{"formula": "otherwise hydrogen-covered (110) surface of silicon", "case": "reaction Si2Cl6(g) → SiCl3* + SiCl3* (dissociative adsorption) at two bonded surface atoms (bare Si and bare Si), slab area 1.25 nm² per cell", "xc": "r2SCAN+rVV10", "change in outward dipole moment per cell from the pre-reaction to the post-reaction surface (any gaseous product removed) [e Å]": -0.27}
{"formula": "freestanding Hf0.5Zr0.5O2 membrane with (010) faces and 6 cation layers, derived from the polar oIII polymorph (Pca2_1)", "case": "pristine surfaces, applied biaxial strain +1.5%, c-axis polarization, Hf and Zr occupying alternate cation planes", "xc": "HSE06 on r2SCAN+rVV10 geometries", "remark": "not checked against measurements; it may have no barrier to the lower form; only metastable; the k-mesh can miss a band edge", "E_vac − E_CBM(bulk) averaged over both faces [eV]": 2.95}
{"formula": "3C-carborundum", "case": "Te substituting for C (Te_C), q = +1, S = 1/2, n_def = 1 × 10²⁰ cm⁻³, no scattering by free electrons or holes", "xc": "r2SCAN + T-matrix and Boltzmann transport", "remark": "this method missed its lab check on dopants that give free carriers; leaves out scattering by the defect's spin or reorientation; may not be converged in the phonon mesh", "κ_lat at 300 K with the defects modeled as pure mass disorder [W/(m K)]": 190}
{"formula": "amorphous SiO2 with 4.1 OH per nm²", "case": "reaction MoOF4 → MoOF3* + F* at a full inhibitor layer of (dimethylamino)trimethylsilane (bound by SiMe3(NMe2) + H* → SiC3H9* + C2H7N; 2.8 per nm²), 1.45 nm² cell, gas at 10 Pa", "xc": "transition-state theory on r2SCAN+rVV10", "remark": "not checked against measurements; an unconfirmed saddle; one patch of a glass that a learned potential made; the slab has a lower form; with estimated vibrations", "log10 of the frequency factor for reaction of the adsorbed molecule in s⁻¹ at 400 °C": 10.4, "lg(k/s⁻¹) for the reaction starting from the adsorbed state, 400 °C": 3.3}
{"formula": "fluorinated α-Al2O3(0001) with 10.2 F/nm²", "case": "reaction AlBr2* + F* → Al vacancy + AlFBr2(g) at a top Al atom (originally bonded to 3 F and 3 O), with surface reconstruction, 1.37 nm² surface cell", "xc": "HSE06-D3(BJ)//r2SCAN+rVV10", "remark": "not checked against measurements; the starting site has a lower form; the surface has many rebuilt forms, and lower ones may exist", "E_des(etch product) [eV]": 4.61}
{"formula": "amorphous InGaZnO_x (In/Ga/Zn molar ratio 1/1/2)", "case": "Zn atom (bonded to 4 O; 2.34 Å from the defect) at interstitial H (charge -1; as a hydroxyl; nearest metals Zn at 2.3 Å, Zn at 2.3 Å, Ga at 2.5 Å, Ga at 2.8 Å and In at 3.0 Å)", "xc": "r²SCAN", "remark": "not checked against measurements; a learned potential made the glass; metals trap two of the electrons, and in HSE06 such forms are almost never as stable as charge +1; without the cell's charged background, about 0.2 eV higher per unit of positive charge; with the core hole its sign may differ", "initial-state contribution to the Zn 1s binding energy shift from the average over Zn atoms in the defect-free film [eV]": 0.43, "Zn 1s BE shift (initial state only, same atom, defective minus pristine) [eV]": 0.52}
{"formula": "gaseous InH3(CO)", "case": "name: carbonyltrihydridoindium", "xc": "binary-encounter-Bethe (BEB) theory on Hartree-Fock orbitals with an ωB97M-V threshold", "remark": "not checked against measurements", "Maxwell-averaged electron ionisation rate coefficient ⟨σv⟩ at T_e = 2 eV [m³/s]": 2.5e-16, "Maxwell-averaged electron ionisation rate coefficient ⟨σv⟩ at T_e = 3 eV [m³/s]": 2e-15, "Maxwell-averaged electron ionisation rate coefficient ⟨σv⟩ at T_e = 5 eV [m³/s]": 1.2e-14, "Maxwell-averaged electron ionisation rate coefficient ⟨σv⟩ at T_e = 10 eV [m³/s]": 5.7e-14}
{"formula": "cadmoselite (cadmium(II) selenide)", "case": "Ru substituting for Cd (Ru_Cd)", "xc": "r2SCAN+rVV10", "remark": "this charge state isn't settled", "Ru–Se nearest-neighbour bond length for charge 0 [Å]": 2.54, "Ru off-site displacement, q = 0 [Å]": 0.02}
{"formula": "amorphous ternary oxide containing indium and gallium in a mole ratio of 3 to 1", "case": "O atom (bonded to 2 In and 1 Ga; 3.64 Å from the defect) at interstitial H (charge -1; as H on metal; nearest metals In at 1.9 Å, In at 2.0 Å, In at 3.2 Å, In at 3.4 Å and In at 3.5 Å)", "xc": "r²SCAN", "remark": "such values missed their lab check; a learned potential made the glass; usually not the lowest form at this charge", "nuclear quadrupole coupling constant C_Q of ¹⁷O [MHz]": 5.52, "quadrupole asymmetry parameter η": 0.64}
{"formula": "InGaZnO4 in the amorphous state", "case": "O atom (bonded to 2 In and 2 Zn; 3.32 Å from the defect) at an O vacancy (charge 0; the missing O was bonded to 2 In and 1 Zn; nearest metals Zn at 1.7 Å, In at 1.8 Å, In at 2.2 Å, Zn at 2.7 Å and Zn at 3.1 Å)", "xc": "LAK on r2SCAN geometries", "remark": "such values missed their lab check; a learned potential made the glass; the sign means little, as η is near 1", "nuclear quadrupole coupling constant C_Q of ¹⁷O [MHz]": 2.64}
{"formula": "Cu adatom on freestanding 1H-MoS2 (monolayer, ε = 6% biaxial tension) with one S vacancy on each side, nearest to each other", "xc": "r2SCAN+rVV10", "remark": "not checked against measurements; leaving the opening costs more; this method shows no barrier at that structure", "through-plane migration barrier across the sheet from the landing site [eV]": -0.03}
{"formula": "gaseous MnBr(CO)5", "case": "name: bromopentacarbonylmanganese", "xc": "ωB97X-D3(BJ)", "ZPE [eV]": 1.212}